DFT results

CoFeNb2 (Cm) / r²SCAN / atomic volume 14.5 Å^3/atom
Y2HfSi (P4/mbm) / r²SCAN / atomic volume 25.6 Å^3/atom